Calculated properties

Compound & System & Theory & Remark & Result \\
\hline
clean RuAl(110) & surface Ru atom (bonded to 6 Al and 4 Ru, and to O of the adsorbate; level with the adsorbate-free surface's top heavy atom; one of 2 alike) beside adsorbed atomic O, 1.00 nm⁻² coverage & PBEsol ΔSCF on r2SCAN+rVV10 geometries & its lab check passed, but had no case like this & Ru 3d5/2 BE shift from the substrate signal 0.35 eV \\
AlH3Br adsorbed on Al-terminated γ-TiAl(110) & - & RPBE//rev-vdW-DF2 & the same calculation in rev-vdW-DF2 missed its lab check; a bond is so stretched that an adsorbate may be little more than its pieces; some starts fell apart, so it may be short-lived & energy of formation from Al(s), HBr(g) and H2(g) -2.01 eV \\
gas-phase dissociative ionization e⁻ + Sn(vinyl) → Sn + C2H3⁺ + 2 e⁻ & - & r2SCAN-D4//ωB97X-D3(BJ) & not checked against measurements; an atom's spin-orbit lowering may be too small & thermochemical reaction threshold ΔE(0 K) 11.26 eV \\
bare Mo(110) & reaction Ru(EtCp)2 → Ru(EtCp)* + EtCp* (Ru(EtCp)2 = bis(ethylcyclopentadienyl)ruthenium) at a full inhibitor layer of acetic acid (bound by AcOH → C2H3O* + O* + ½ H2; 3.9 per nm²), 1.54 nm² cell, gas at 10 Pa & transition-state theory on rev-vdW-DF2//r2SCAN+rVV10 & not checked against measurements; a product has no bond to the surface, and might desorb; from a constrained structure, not a true saddle; its electronic state is in doubt; the product can fall back, so it assumes a further step that takes 1 s; the top may be a constrained point on the way into the layer; with estimated vibrations & log10 of the net turnover frequency in s⁻¹ at 150 °C, neglecting competing reactions -20.5; log10 of the net turnover frequency in s⁻¹ at 250 °C, neglecting competing reactions -17.0; log10 of the net turnover frequency in s⁻¹ at 350 °C, neglecting competing reactions -16.1 \\
bare monoclinic HfO2(001) & surface Hf atom (bonded to 5 O; 0.9 Å below the surface's top heavy atom; one of 4 alike) & HSE06 ΔSCF on r2SCAN+rVV10 geometries & its lab check passed, but had no case like this; the surface is metastable, as it has a lower form; less sure for a transition metal in a compound & Hf 4f7/2 BE shift from the substrate signal 0.05 eV \\
a-SiO2 surface at a coverage of 4.1 OH/nm² & band of the bend of OH bonded to Si (mixed with the Si-O stretch of OH bonded to Si; motion of the slab's own bonds; the lower in wavenumber of 2 such; one mode per cell) at the reacting site before the step O-SiHCl2* + H2O → O-SiHCl(OH)* + HCl (earlier: SiHCl3 binds at O-H and loses Cl as HCl), 1.5 nm² surface cell & rev-vdW-DF2 & not checked against measurements; one small patch, and a learned potential made the glass & IR band intensity per simulation cell (electric field along the surface normal) 1.5 km/mol \\
bare Mo(110) versus α-cristobalite SiO2(101) with 4.9 single silanols per nm² & initial uptake of MoCl5 with no inhibitor, precursor at 10 Pa & transition-state theory on optB88-vdW//r2SCAN+rVV10 (no better than guessing on published processes) & r2SCAN+rVV10 missed its lab check on sticking probabilities; first steps on ideal surfaces, not a film's selectivity; this approach missed its lab check on selectivity; uptake on Mo(110) may be too high; uptake on hydroxylated cristobalite may be too high & log10 of the uptake rate on Mo(110) over that on hydroxylated cristobalite (250 °C) 0.0; log10 of the uptake rate on Mo(110) over that on hydroxylated cristobalite (400 °C) 0.0; log10 of the uptake rate on Mo(110) over that on hydroxylated cristobalite (550 °C) 0.1 \\
the reaction Ti(C2H4)F3* → TiF3* + C2H4* on Al-terminated Al3Ti(110) & - & rev-vdW-DF2 & this method missed its lab check & intrinsic activation energy of the surface step, from the adsorbed reactant 0.82 eV \\
H-covered Ru(0001) (θ = 1 ML, fcc sites) & O atom (in CHOS; bonded to C) of reacted COS (turned into CHOS (with H from the slab, on Ru)), 0.99 nm⁻² coverage & r2SCAN on r2SCAN+rVV10 geometries & other products may be lower; a charge-transfer final state, so the main line may lie higher & Q_Bader of O (final state, incl. core-hole charge) -0.72 e; adsorbate Bader electron gain in the core-hole state (overstates charge transfer) 0.84 \\
vacancy-compensated Y-doped rocksalt Zn0.67Mg0.33O (Y on 4.17% and vacancies on 2.08% of all cation sites) & zero external stress, random alloy modelled by one Zn29Mg16Y2O48 SQS & r2SCAN+rVV10 & - & effective coordination number (ECN) of Zn 5.9; mean bond distance of Zn to its bonded neighbours 2.127 Å; effective coordination number (ECN) of Mg 5.9; mean bond distance of Mg to its bonded neighbours 2.108 Å; effective coordination number (ECN) of Y 6.0; mean bond distance of Y to its bonded neighbours 2.219 Å \\
thermal ALD of WSi2 on Si-terminated tetragonal WSi2(112) from WCl5, then SiH3CH3 & doses: 10 Pa for 2 s then 100 Pa for 10 s, with 5 s purges & a mean-field microkinetic model on r2SCAN+rVV10//rev-vdW-DF2 (worse than guessing on published processes) & this model missed its lab check; some by-products' volatility is assumed; saturation is unsure, as dense layers rebuild the surface; no growth of WSi2, with solid WCl2 favoured; that may be false, as this functional puts deposition too far uphill; not yet steady & net Si GPC at 100 °C -0.016 atoms/nm²; net W GPC at 100 °C 0.00 atoms/nm² \\
missing O atom near the interface of amorphous HfO2 with amorphous InGaZnO4 & 0.8 Å into the amorphous InGaZnO4 from interface 1, total charge +2, reaction: H in the O vacancy + H on a nearby anion → the vacancy + H2 & r2SCAN + harmonic transition-state theory & one path at one site in one model; only H's modes are counted; no tunnelling; not checked against measurements & KIE (k_H/k_D) of the forward reaction at 125 °C 4.0; KIE (k_H/k_D) of the forward reaction at 400 °C 2.4; hydrogen-to-deuterium isotope effect on the backward reaction rate at 125 °C 2.4; hydrogen-to-deuterium isotope effect on the backward reaction rate at 400 °C 2.1 \\
reaction CCHCHCHC* → CHCHCHC* + C* on Si-terminated ZrSi2(021) (axes c < a < b) & - & rev-vdW-DF2 & not checked against measurements & ΔE_r (each adsorbed species calculated separately) -0.61 eV \\
gas-phase reaction Ti(C5Me5)(OiPr)3 → Ti(C5Me5)(OH)(OiPr)2 + propene & - & r2SCAN-D4//PBE0-D3(BJ) & not checked against measurements & ΔH‡_298K for a single step 226.8 kJ mol⁻¹ \\
low-density amorphous InGaZnO4 (5.53 g/cm³) & O atom (bonded to 1 In, 1 Ga and 2 Zn; to 1 In, 1 Ga and 1 Zn without the defect; 3.66 Å from the defect) at interstitial H (charge -1; as H on metal; nearest metals Ga at 1.7 Å, Ga at 2.0 Å, Zn at 2.9 Å, Ga at 2.9 Å and Ga at 3.4 Å) & r²SCAN & not checked against measurements; a learned potential made the glass; usually not the lowest form at this charge; includes a lasting rearrangement of the glass; without the cell's charged background, about 0.2 eV higher per unit of positive charge; with the core hole its sign may differ & O 1s binding energy shift without final-state effects, relative to the O average in the defect-free film -0.38 eV; O 1s binding energy shift in the initial-state approximation, relative to the same atom without the defect -0.19 eV \\
wurtzite Al0.67Sc0.33N carrying Hf on the cation sublattice at 4.17% site occupancy and C on the anion sublattice at 4.17% site occupancy & zero external stress, random alloy modelled by one Al30Sc16Hf2C2N46 SQS & r2SCAN+rVV10 & the same calculation in HSE06 missed its lab check & computed band gap (counting any defect levels) 2.6 eV \\